[a mean-field microkinetic model on r²SCAN+rVV10//rev-vdW-DF2 (worse than guessing on published processes)] thermal ALD of CoSi2 on Si-terminated CoSi2(111) from Co(CO)3(NO), then SiH4, doses: 10 Pa for 2 s then 100 Pa for 10 s, with 5 s purges (remark: this model missed its lab check; the model has no sink for the precursor's carbon, so any that stays limits growth; saturation is unsure, as dense layers rebuild the surface; no growth of CoSi2, with solid Si3N4 favoured; that may be false, as this functional puts deposition too far uphill; not yet steady): net growth per cycle (GPC) of Co at 300 °C = 0.024 atoms/nm², net growth per cycle (GPC) of Si at 300 °C = 0.048 atoms/nm²
[a mean-field microkinetic model on RPBE//rev-vdW-DF2 (worse than guessing on published processes)] thermal ALD of CoSi on Co/Si-terminated CoSi(100) using sequential pulses of CpCo(CO)2, Si2Cl6 and H2, doses: 10 Pa for 2 s then 100 Pa for 10 s then 100 Pa for 10 s, with 5 s purges (remark: this model missed its lab check; growth from the precursor alone may be false; the model has no sink for the precursor's carbon, so any that stays limits growth; some by-products' volatility is assumed; no growth of CoSi; that may be false, as this functional puts deposition too far uphill): net growth per cycle (GPC) of Co at 200 °C = 0.095 atoms/nm², net growth per cycle (GPC) of Si at 200 °C = 0.095 atoms/nm²